| Compound | Space group | Method | Result |
|---|---|---|---|
| ClInS₄Sb₂ | No. 12 | a calculation of effective masses (r²SCAN on HSE06+D3's structure, without spin-orbit coupling) | smallest principal effective mass of holes 0.68 m_e; hole effective mass in the heaviest direction 5.33 m_e; separation ΔE between the top valence band and the next lower band at the hole band edge 0.29 eV; smallest splitting between the lowest and next conduction bands near the conduction band minimum 0.00 eV; minimum splitting between the top two valence bands near the VBM 0.08 eV |
| Mg2ZnO3 | P-3m1 | a calculation of effective masses (r²SCAN on HSE06's structure, without spin-orbit coupling) | smallest principal effective mass of holes 2.14 m_e; hole effective mass in the heaviest direction 6.09 m_e; separation ΔE between the top valence band and the next lower band at the hole band edge 0.00 eV; smallest splitting between the lowest and next conduction bands near the conduction band minimum 3.25 eV; minimum splitting between the top two valence bands near the VBM 0.00 eV |
| O₃Rb₂Th | No. 12 | a calculation of effective masses (r²SCAN on HSE06's structure, without spin-orbit coupling) | smallest principal effective mass of holes 3.88 m_e; hole effective mass in the heaviest direction 6.71 m_e; separation ΔE between the top valence band and the next lower band at the hole band edge 0.18 eV; smallest splitting between the lowest and next conduction bands near the conduction band minimum 1.40 eV; minimum splitting between the top two valence bands near the VBM 0.02 eV |
| In3AlAsP3 | Pmm2 | a calculation of effective masses (r²SCAN on HSE06's structure, without spin-orbit coupling) | smallest principal effective mass of holes 0.16 m_e; hole effective mass in the heaviest direction 26.87 m_e; separation ΔE between the top valence band and the next lower band at the hole band edge 0.65 eV; smallest splitting between the lowest and next conduction bands near the conduction band minimum 0.49 eV; minimum splitting between the top two valence bands near the VBM 0.05 eV; larger of mean m_e* and mean m_h* at the r²SCAN level 0.39 m_e |
| Br₄CdGeSb₂ | No. 156 | a calculation of effective masses (r²SCAN on HSE06+D3's structure, without spin-orbit coupling) | smallest principal effective mass of holes 0.25 m_e; separation ΔE between the top valence band and the next lower band at the hole band edge 0.00 eV; smallest splitting between the lowest and next conduction bands near the conduction band minimum 0.70 eV; minimum splitting between the top two valence bands near the VBM 0.00 eV |
| BiAsO4 | I41/a | a calculation of effective masses (r²SCAN on HSE06's structure, without spin-orbit coupling) | smallest principal effective mass of holes 1.17 m_e; hole effective mass in the heaviest direction 1.517 m_e; separation ΔE between the top valence band and the next lower band at the hole band edge 0.53 eV |
| AlO₆SbSr₂ | No. 87 | a calculation of effective masses (r²SCAN on HSE06's structure, without spin-orbit coupling) | smallest principal effective mass of holes 1.04 m_e; hole effective mass in the heaviest direction 2.16 m_e; separation ΔE between the top valence band and the next lower band at the hole band edge 0.00 eV; smallest splitting between the lowest and next conduction bands near the conduction band minimum 2.79 eV; minimum splitting between the top two valence bands near the VBM 0.00 eV |
| GeNa₂O₆Te | No. 146 | a calculation of effective masses (r²SCAN on HSE06's structure, without spin-orbit coupling) | smallest principal effective mass of holes 13.66 m_e; hole effective mass in the heaviest direction 34.36 m_e; separation ΔE between the top valence band and the next lower band at the hole band edge 0.16 eV; r2SCAN minimum direct CB1–CB2 splitting near the CBM 3.21 eV; minimum splitting between the top two valence bands near the VBM 0.01 eV |
| AlAs₂In₃Te₃ | No. 8 | a calculation of effective masses (r²SCAN on HSE06's structure, without spin-orbit coupling) | smallest principal effective mass of holes 0.25 m_e; density of states effective mass of holes m_dh 1.64 m_e; separation ΔE between the top valence band and the next lower band at the hole band edge 1.04 eV; minimum splitting between the top two valence bands near the VBM 0.74 eV |
| β-tellurium dioxide | No. 61 | a calculation of effective masses (r²SCAN on HSE06's structure, without spin-orbit coupling) | smallest principal effective mass of holes 0.88 m_e; hole effective mass in the heaviest direction 2.87 m_e; separation ΔE between the top valence band and the next lower band at the hole band edge 0.23 eV; smallest splitting between the lowest and next conduction bands near the conduction band minimum 0.39 eV; minimum splitting between the top two valence bands near the VBM 0.00 eV; energy separation between the CBM and the opposite-spin conduction band edge 0.00 eV |
| BaPbSn2O6 | Imm2 | a calculation of effective masses (r²SCAN on HSE06's structure, without spin-orbit coupling) | smallest principal effective mass of holes 1.67 m_e; hole effective mass in the heaviest direction 4.62 m_e; separation ΔE between the top valence band and the next lower band at the hole band edge 0.44 eV; r2SCAN minimum direct CB1–CB2 splitting near the CBM 4.45 eV; minimum splitting between the top two valence bands near the VBM 0.02 eV |
| Ge₂Se₃Zn | No. 160 | r²SCAN+rVV10 | smallest principal effective mass of holes 0.39 m_e; hole effective mass in the heaviest direction 0.92 m_e; density of states effective mass of holes m_dh 2.37 m_e; separation ΔE between the top valence band and the next lower band at the hole band edge 1.07 eV; minimum splitting between the top two valence bands near the VBM 0.55 eV; energy separation between the VBM and the opposite-spin valence band edge 0.00 eV |
| AcGaO₃ | No. 221 | a calculation of effective masses (r²SCAN on HSE06's structure, without spin-orbit coupling) | smallest principal effective mass of holes 1.30 m_e; hole effective mass in the heaviest direction 1.30 m_e; separation ΔE between the top valence band and the next lower band at the hole band edge 1.04 eV; smallest splitting between the lowest and next conduction bands near the conduction band minimum 0.58 eV; minimum splitting between the top two valence bands near the VBM 0.00 eV |
| CuPS₃Zn₄ | No. 156 | a calculation of effective masses (r²SCAN on HSE06's structure, without spin-orbit coupling) | smallest principal effective mass of holes 0.18 m_e; separation ΔE between the top valence band and the next lower band at the hole band edge 0.00 eV; smallest splitting between the lowest and next conduction bands near the conduction band minimum 0.62 eV; minimum splitting between the top two valence bands near the VBM 0.00 eV; energy separation between the CBM and the opposite-spin conduction band edge 0.00 eV; energy separation between the VBM and the opposite-spin valence band edge 0.00 eV |
| Ag₂Ca₃NaSb₃ | No. 38 | a calculation of effective masses (r²SCAN on HSE06's structure, without spin-orbit coupling) | smallest principal effective mass of holes 0.09 m_e; hole effective mass in the heaviest direction 0.77 m_e; separation ΔE between the top valence band and the next lower band at the hole band edge 0.31 eV; smallest splitting between the lowest and next conduction bands near the conduction band minimum 0.45 eV; minimum splitting between the top two valence bands near the VBM 0.25 eV; larger of mean m_e* and mean m_h* at the r²SCAN level 0.24 m_e |
| half-Heusler ScPtSb | F-43m | a calculation of effective masses (r²SCAN on HSE06+D3's structure, without spin-orbit coupling) | smallest principal effective mass of holes 0.37 m_e; hole effective mass in the heaviest direction 0.37 m_e; separation ΔE between the top valence band and the next lower band at the hole band edge 0.00 eV; smallest splitting between the lowest and next conduction bands near the conduction band minimum 0.78 eV; minimum splitting between the top two valence bands near the VBM 0.00 eV |